Simulation summary

NbMoSeTe3 (space group P3m1), +1.5% biaxial strain in the (0001) plane by rMGGAC (remark: doubtful: the run may have ended in a false, metastable or unconverged electronic or spin state) -> net magnetization 0.00 μ_B/atom